First-principles data

tetragonal barium zinc nitride (Ba2ZnN2) (space group I4/mmm), Ba_i defect, in the growth environment that most promotes this defect by r2SCAN with HSE06 band edges (remark: further charges may be stable) => charge-state +2 formation energy (EF at the VB maximum) 0.70 eV, charge-state +1 formation energy (EF at the VB maximum) 1.93 eV, charge-state 0 formation energy (EF at the VB maximum) 3.20 eV
orthorhombic ZrO2 (zirconia) (space group Pca21), Nb_Zr defect, in the growth environment that most promotes this defect by r2SCAN with HSE06 band edges => charge-state +1 formation energy (EF at the VB maximum) -3.43 eV, charge-state 0 formation energy (EF at the VB maximum) 0.57 eV, charge-state -1 formation energy (EF at the VB maximum) 4.93 eV
monoclinic C15H12Br2N2O3 (space group Cc), F_O defect, 4a position, fractional coordinates 0.22, 0.09, 0.71, equilibrated with the crystal's decomposition phases by r2SCAN+rVV10 with HSE06 band edges => charge-state +1 formation energy (EF at the VB maximum) -0.05 eV
YAM (YAM), Y_i defect, in the growth environment that most promotes this defect by r2SCAN with HSE06 band edges => charge-state +1 formation energy (EF at the VB maximum) 0.20 eV
HfZrO4 (HZO) (space group P21), Hf_Zr defect, in the growth environment that most promotes this defect by r2SCAN with HSE06 band edges (remark: further charges may be stable) => charge-state 0 formation energy (EF at the VB maximum) 0.01 eV
triclinic CaGe2O5 (space group P-1), Al_Ge defect, Wyckoff position 1a at (0, 0, 0), chemical potentials most favourable to the defect by r2SCAN with HSE06 band edges (remark: further charges may be stable) => charge-state 0 formation energy (EF at the VB maximum) 1.45 eV
double perovskite Ba2YSbO6 (space group Fm-3m), v_Sb defect, in the growth environment that most promotes this defect by r2SCAN with HSE06 band edges => charge-state +3 formation energy (EF at the VB maximum) 2.82 eV, charge-state +2 formation energy (EF at the VB maximum) 4.10 eV, charge-state 0 formation energy (EF at the VB maximum) 7.28 eV, charge-state -1 formation energy (EF at the VB maximum) 8.91 eV
rhombohedral barium titanate, Cr_i defect, in the growth environment that most promotes this defect by r2SCAN with HSE06 band edges (remark: further charges may be stable) => charge-state +6 formation energy (EF at the VB maximum) -7.28 eV, charge-state +5 formation energy (EF at the VB maximum) -6.65 eV, charge-state +4 formation energy (EF at the VB maximum) -5.67 eV, charge-state +3 formation energy (EF at the VB maximum) -4.53 eV, charge-state +2 formation energy (EF at the VB maximum) -2.80 eV
orthorhombic ZnGaON (space group Pca21), O_N defect, host decomposition products as atomic reservoirs by r2SCAN with HSE06 band edges => charge-state 0 formation energy (EF at the VB maximum) 0.62 eV
AlN (aluminum nitride), Ti_i defect, in the growth environment that most promotes this defect by r2SCAN with HSE06 band edges => charge-state +3 formation energy (EF at the VB maximum) -1.26 eV, charge-state +2 formation energy (EF at the VB maximum) 1.10 eV
cinnabar (mercury sulfide) (space group P3221), v_S defect, in the growth environment that most promotes this defect by r2SCAN+rVV10 with HSE06 band edges (remark: further charges may be stable) => charge-state +2 formation energy (EF at the VB maximum) -0.42 eV, charge-state 0 formation energy (EF at the VB maximum) 0.84 eV
NaHf2(AsO4)3 (space group R-3c), Hf on Na's site, in the growth that favours it most by r2SCAN with HSE06 band edges => charge-state +1 formation energy (EF at the VB maximum) 1.16 eV
trigonal thulium actinium tungsten oxide (TmAcWO6) (space group P312), Nb_W defect, in the growth environment that most promotes this defect by r2SCAN with HSE06 band edges => charge-state 0 formation energy (EF at the VB maximum) 1.61 eV, charge-state -1 formation energy (EF at the VB maximum) 2.70 eV
BiSbTe3 (space group P2/m), Mn on Sb's site, in the growth that favours it most by r2SCAN+rVV10 with HSE06 band edges (remark: further charges may be stable) => charge-state -1 formation energy (EF at the VB maximum) 0.44 eV
orthorhombic barium gallium oxide (BaGa4O7) (space group Pmn21), Pr_Ba defect, in the growth environment that most promotes this defect by r2SCAN with HSE06 band edges => charge-state +1 formation energy (EF at the VB maximum) -2.27 eV, charge-state 0 formation energy (EF at the VB maximum) 2.28 eV, charge-state -1 formation energy (EF at the VB maximum) 6.89 eV
SrTiN2 (space group P4/nmm), Nb on Ti's site, in the growth that favours it most by r2SCAN with HSE06 band edges (remark: further charges may be stable) => charge-state +1 formation energy (EF at the VB maximum) -1.84 eV, charge-state 0 formation energy (EF at the VB maximum) 0.11 eV